DFT results

Cd2Al (Cmmm, #65) by vdW-DF-C09 → DOS near E_F (about ±0.2 eV) 0.322 states/eV per atom
ordered TiSi0.5Sn0.5 (I-4m2, #119), in the Ti2AlSn lattice by optPBE-vdW → DOS near E_F (about ±0.2 eV) 0.906 states/eV per atom, Fermi-surface average of v_F 2.786 10⁵ m/s
ZrAuCl6 (P-1, #2) by PBEsol+SOC → DOS near E_F (about ±0.2 eV) 0.567 states/eV per atom
LaRhSiN (P4/nmm, #129) by r2SCAN-L → DOS near E_F (about ±0.2 eV) 0.357 states/eV per atom
AuGeP2 (I-42d, #122), in the CuGeP2 lattice by r2SCAN+SOC → DOS near E_F (about ±0.2 eV) 0.452 states/eV per atom
211 MAX phase Ta2AlC, (10-10)-plane biaxial strain: +1.2% by r2SCAN meta-GGA → DOS near E_F (about ±0.2 eV) 0.317 states/eV per atom, strain energy E_s 4.834 meV per atom, mean in-plane stress (negative in compression) 4.382 GPa
Hf2PtNi (Amm2) by HSE12s → DOS near E_F (about ±0.2 eV) 0.486 states/eV per atom, Fermi-surface average of v_F 4.003 10⁵ m/s
Ag2InBO4 (I-4, #82) by vdW-DF3-opt2 → DOS near E_F (about ±0.2 eV) 0.309 states/eV per atom